Computed values

According to r2SCAN+U, Ni2MoO6 [P-31m] has a volume of 9.7 Å³ per atom.

At the HSE level, Si(SO4)2 [Pnnm] shows a volume of 10.8 Å³ per atom.

At the r²SCAN level, GdBeAlO4 [Pnma] shows a volume of 9.8 Å³ per atom.

At the r²SCAN level, ThMo4Ge2 [Pnnm] shows a volume of 18.1 Å³ per atom.

At the r²SCAN level, CaTh4(AsO4)6 [C2] shows a volume of 13.1 Å³ per atom.

At the revTPSS level, TaW2Pt [P4/nmm] shows a volume of 16.0 Å³ per atom.

At the r²SCAN level, NiCo4Te10 [C2/m] shows a volume of 22.6 Å³ per atom.

According to r²SCAN, hafnium titanate (HfTiO4) [Pca21] has a volume of 10.8 Å³ per atom.

At the r²SCAN level, LiMoO2 [P-1] shows a volume of 9.2 Å³ per atom.

According to r2SCAN+U+rVV10, copper selenate (CuSeO4) [P-1] has a volume of 11.7 Å³ per atom.

At the r²SCAN level, BaSrSn2Se3S [P21] shows a volume of 31.5 Å³ per atom.

At the HSE level, Y4Zr3N8 [P4132] shows a volume of 14.2 Å³ per atom.

According to r2SCAN+rVV10, Na5In4I9 [I4/mmm] has a volume of 36.8 Å³ per atom.

According to r²SCAN, WRh [P4/mmm] has a volume of 14.6 Å³ per atom.

At the r²SCAN level, TiWReAu [P4/nmm] shows a volume of 15.8 Å³ per atom.

At the r²SCAN level, CoCuAl2 [Fm-3m] shows a volume of 12.2 Å³ per atom.

According to r²SCAN, GeSbTe2I [R-3m] has a volume of 33.8 Å³ per atom.

At the r²SCAN level, Hf6Sn3C4 [R3m] shows a volume of 16.5 Å³ per atom.

At the r²SCAN level, HfTaCuGeSi2S [P4/nmm] shows a volume of 15.4 Å³ per atom.

At the HSE level, Mg8Mo16O55Te [P1] shows a volume of 16.4 Å³ per atom.

At the r²SCAN level, Hf19Os25Ga11 [Fmm2] shows a volume of 16.1 Å³ per atom.

According to GGA-PBEsol, NaSr4O4F [I4/m] has a volume of 16.4 Å³ per atom.

At the r²SCAN level, nickel(III) oxide (Ni2O3) [R-3c] shows a volume of 8.9 Å³ per atom.

At the HSE level, Zn4Ga3Al5O16 [P2] shows a volume of 9.8 Å³ per atom.